Calculations on La<sub>2</sub>Sc<sub>2</sub>HfZrPt<sub>4</sub> in C222 with r2SCAN yield an average distance from Zr to its 4 nearest neighbors of 2.705 Å. With PBEsol, we obtain for a (010)-oriented surface of ordered In<sub>0.5</sub>Al<sub>0.5</sub>S in Ima2 (9.0 Å film) an E<sub>vac</sub> − E<sub>VBM</sub> of 5.5 eV. Calculations on Pb<sub>4</sub>S<sub>2</sub>SeTe in R-3m with PBEsol yield a formation energy from the elements of -0.5 eV atom⁻¹. With r²SCAN0, we obtain for Bi3SbSe2Te4 in Pm a calculated bandgap energy of 1.2 eV.